AgCu6In in P-6m2 by MS-PBEl → DOS near E_F (about ±0.4 eV) 0.263 states/eV per atom
W2Mo2STe7 in P3m1, neutral Te vacancy (site 6 of 7), 36-atom cell by PBEsol+DMFT → largest screened d-shell local moment in the paramagnetic phase 0.564 μ_B, maximum instantaneous local moment of a d shell 1.840 μ_B
LuYH2O2S2 in Pm, monoclinic by PBEsol → volume 14.6 Å³/atom
Ag2SnTiS4 in Pmn21 by HSE06 → cell length a 9.033 Å, lattice parameter b 6.726 Å, cell length c 6.431 Å, density 4.340 g/cm3, average nearest-neighbor distance ⟨d_NN⟩ 2.385 Å, minimum interatomic distance 2.235 Å
(100) AgLaOSe surface in P4/nmm, tetragonal, 10.2 Å slab by r²SCAN → CBM depth below vacuum 2.60 eV
Na3Ca2TaO6 in Fddd, Cl substituting for O (site 1 of 2), 1 in 12 by LDA → total spin moment m_s of the cell 0.906 μ_B
PtRu in R-3m, rhombohedral, neutral Pt-on-Ru antisite defect, supercell of 32 atoms, under platinum-rich conditions by OFR2 (remark: doubtful: it includes the strain energy of another functional's geometry) → defect formation energy -0.18 eV
(0001) Zn2Pt3Ti2 surface in R-3m, rhombohedral, 6.6 Å slab by r²SCAN → WF 4.51 eV